First-principles data

* Ni₂La₅Si in I4/mcm: r²SCAN unscreened Drude plasma frequency ħω_p 2.39 eV, minimum unscreened plasma energy over polarizations 1.60 eV, lowest plasmon energy ħω_pl 11.94 eV, localised surface plasmon Q factor (−ε1/ε2) for 633 nm light 0.15, solar energy absorption of an opaque layer 38 %, visible light transmission (VLT) through a 10 nm film 21 %
* Ba2Mn3Sb2O2 in I4/mmm: r²SCAN (remark: metallic, and in good metals electrons carry most of the heat) B/G 1.49, P-wave velocity VP 4.15 km s⁻¹, transverse sound velocity 2.47 km s⁻¹, mean sound velocity vm 2.73 km s⁻¹, characteristic Debye temperature Θ 291 K, glass limit of κ_lat 0.65 W/mK
* Ag₃MgBa₂Sb₄ in P4̄m2: r2SCAN+rVV10 magnitude of e²qQ/h at the Mg site 1.12 MHz, Mg NQR frequency ν_NQR (highest line) 0.337 MHz
* LaCoSb in Cmcm: r²SCAN resistivity–mean free path product along the worst axis 44.3 ×10⁻¹⁶ Ω m²
* UBaTeO₆ in P3̄1c: r²SCAN electric field gradient Vzz at Ba -3.10 ×10²¹ V/m², electric field gradient asymmetry η at the barium nucleus 0.00, magnitude of e²qQ/h at the Ba site 17.7 MHz, Ba NQR frequency ν_NQR (highest line) 8.83 MHz, electric field gradient Vzz at U 38.9 ×10²¹ V/m², electric field gradient asymmetry η at the uranium nucleus 0.00
* AgYSrTe₃ in P2₁/m: r2SCAN+rVV10 formation energy relative to the convex hull 0.0 meV atom⁻¹, cohesive energy per atom 4.26 eV/atom, volumetric mass density 5.89 g cm⁻³, formation energy per atom including spin-orbit coupling -1.420 eV/atom
* ZnAu₂Mg₂ in P4/mbm: r²SCAN absorption cross section per particle volume (C_abs/V) for a small sphere immersed in water, 400 to 700 nm 12 μm²/μm³, absorption cross section per particle volume (C_abs/V) for a small sphere immersed in water, 700 to 1350 nm 1.2 μm²/μm³
* Ag₂CuSc in I4̄m2: r²SCAN hyperbolic window width 0.00 eV, average interband contribution to Im(ε) in the 800–2500 nm range 34
* PrNi2As2 in P4/nmm: r²SCAN volume 16.7 Å3/atom
* cotunnite (PbCl2) in Pnma: r2SCAN+rVV10 computed minimum direct band gap with spin-orbit coupling 2.99 eV; vs measured: band gap 4.86 eV (orthorhombic, 5 K, from n=1 and n=2 excitons, assumed hydrogenic, exciton series)
* LaCuAs2 in P4/nmm: r²SCAN real part of the dielectric function at 633 nm 6.4, imaginary part of the dielectric function at 633 nm 10
* PaGaTl₂F₈ in I4̄m2: r²SCAN in-plane (ab) electron effective mass 37 mₑ, me* along c 47 mₑ
* ordered W₀.₃₇₅Mo₀.₆₂₅ in Im3̄m: r²SCAN lightness in the CIE L*a*b* color space 80, CIELAB a* (+ red, − green) 0.00, CIELAB yellow-blue coordinate b* -1, metric chroma C*ab 1
* FeRuIr in Imm2: r²SCAN occupation n_3d per Fe atom 6.6, occupied Fe 3d band centre relative to EF -3.32 eV, occupation n_4d per Ru atom 7.3, occupied Ru 4d band centre relative to EF -3.21 eV, occupation n_5d per Ir atom 7.9, occupied Ir 5d band centre relative to EF -3.85 eV
* AuEuSrSb in F4̄3m: HSE computed smallest direct gap 0.83 eV
* Ga₃Pd₂Y₃Ge in P6̄2m: r²SCAN lightness in the CIE L*a*b* color space 81, CIELAB a* (+ red, − green) 1, CIELAB yellow-blue coordinate b* 9, metric chroma C*ab 9